Task: estimate the HSE06+D3(BJ) result for an O vacancy with added 2 H near the interface of amorphous HfO2 on monolayer WS2 (1.1 Å into the amorphous HfO2 from interface 1) (remark: one site in one model; the defect moves or rebonds away from this site; a lower structure may be missing; the passivant doesn't stay bonded at the defect; not checked against measurements).
Answer: binding energy (positive if bound) relative to 2 separate atoms of interstitial H 5.6 Å into the amorphous HfO2 (Fermi level at the VBM of monolayer WS2) -1.08 eV and binding energy (positive if bound) relative to 2 separate atoms of interstitial H 5.6 Å into the amorphous HfO2 (Fermi level at mid-gap of monolayer WS2) -1.08 eV